hexagonal La2O3 (P-3m1); HSE06; calculated smallest direct gap: 5.386 eV; vs experimental value: La2O3 (C-form, Ia-3): optical gap = 5.6 eV (film, onset of strong absorption, UV absorption edge)
Pb$_2$SnBr$_6$ (R-3m), at 4 gigapascals; rSCAN; calculated smallest direct gap: 2.240 eV